Computed values

crystal, system, method, surface energy per unit area [J m-2]
gamma-LiBO₂, "(110) surface plane, film thickness 6.0 Å", DFT (PBE), 0.70